Simulation summary

With PET-OMat-S (machine-learned potential), we obtain for SSeZn₂ (R3m) an average volume per atom of 21.9 A^3/atom.